1. SbNbC$_2$, two-dimensional crystal: GGA-PBEsol hole mass (harmonic mean over directions) 0.678 m_e
2. Ni$_4$SiGe$_3$ (space group Pm, No. 6): SevenNet-l3i5 (machine-learned potential) volume 13.2 Å³/atom
3. CaZn2NSb (space group Pmmm): GGA-PBEsol volume 17.4 Å³/atom
4. In$_2$Ga$_2$AsSb$_3$ (space group Cm, No. 8), (001) biaxial strain, ε = +0.5%: GGA-PBEsol longest distance from Ga to its first shell of neighbours 2.680 Å, strain normal to the (001) plane -0.406 %